{"compound": "Na₂(NO₂)(NO₃)", "space_group": "C2", "method": "r2SCAN", "magnetic moment per atom [Bohr magnetons per atom]": 0.00}
{"compound": "Tl₂PoBr₆", "space_group": "Fm3̄m", "method": "r2SCAN+rVV10", "magnetic moment per atom [Bohr magnetons per atom]": 0.00}
{"compound": "Mg₃PbS", "space_group": "Pm3̄m", "method": "r2SCAN+rVV10", "magnetic moment per atom [Bohr magnetons per atom]": 0.00}
{"compound": "La₂Rh₂In", "space_group": "P4/mbm", "method": "r2SCAN", "magnetic moment per atom [Bohr magnetons per atom]": 0.00}
{"compound": "Li2Zn2Ga3P5", "space_group": "I-4m2", "method": "r2SCAN+rVV10", "magnetic moment per atom [Bohr magnetons per atom]": 0.00}
{"compound": "BaAg₆As₂", "space_group": "P4/mmm", "method": "r2SCAN", "magnetic moment per atom [Bohr magnetons per atom]": 0.00}
{"compound": "Hf₃N₄", "space_group": "C2/m", "method": "r2SCAN", "magnetic moment per atom [Bohr magnetons per atom]": 0.00}
{"compound": "Cs₂AgPdCl₅", "space_group": "P4/mmm", "method": "r2SCAN", "magnetic moment per atom [Bohr magnetons per atom]": 0.00}
{"compound": "ordered Na₂.₅Li₀.₅Bi", "space_group": "R3̄m", "method": "r2SCAN+rVV10", "magnetic moment per atom [Bohr magnetons per atom]": 0.00}
{"compound": "LiCa2CuBi4", "space_group": "P-4m2", "method": "r2SCAN+rVV10", "magnetic moment per atom [Bohr magnetons per atom]": 0.00}
{"compound": "Na₂ZnTiO₄", "space_group": "Pc", "method": "r2SCAN", "magnetic moment per atom [Bohr magnetons per atom]": 0.00}
{"compound": "MnFeF₄", "space_group": "P4̄m2", "method": "r2SCAN+U", "magnetic moment per atom [Bohr magnetons per atom]": 0.00}
{"compound": "Mg₂In₂SeS₄", "space_group": "P3̄m1", "method": "optB86b-vdW", "magnetic moment per atom [Bohr magnetons per atom]": 0.00}
{"compound": "CsRbMoO4", "space_group": "P3m1", "method": "r2SCAN", "magnetic moment per atom [Bohr magnetons per atom]": 0.00}
{"compound": "SnPO3F", "space_group": "P1", "method": "r2SCAN", "magnetic moment per atom [Bohr magnetons per atom]": 0.00}
{"compound": "VNCl4", "space_group": "P-1", "method": "r2SCAN+D4", "magnetic moment per atom [Bohr magnetons per atom]": 0.00}
{"compound": "RbNa₂AlH₆", "space_group": "R3m", "method": "r2SCAN", "magnetic moment per atom [Bohr magnetons per atom]": 0.00}
{"compound": "WMo4As2Se8", "space_group": "Imm2", "method": "r2SCAN", "magnetic moment per atom [Bohr magnetons per atom]": 0.00}
{"compound": "PdGe₂S₂", "space_group": "R3̄", "method": "r2SCAN", "magnetic moment per atom [Bohr magnetons per atom]": 0.00}
{"compound": "NaCa₂Pd₂", "space_group": "Immm", "method": "r2SCAN", "magnetic moment per atom [Bohr magnetons per atom]": 0.00}
{"compound": "LiRh₂Zn", "space_group": "Fm3̄m", "method": "r2SCAN", "remark": "the magnetic order is undecided", "magnetic moment per atom [Bohr magnetons per atom]": 0.09}
{"compound": "Li₃MnCuAs₂", "space_group": "P6₃mc", "method": "r2SCAN", "magnetic moment per atom [Bohr magnetons per atom]": 0.00}
{"compound": "Ru₃Rh₃Ge₈", "space_group": "C2", "method": "r2SCAN", "magnetic moment per atom [Bohr magnetons per atom]": 0.00}
{"compound": "Nd₂Ti₃O₉", "space_group": "C2/m", "method": "PBEsol", "remark": "4f moments left out", "magnetic moment per atom [Bohr magnetons per atom]": 0.00}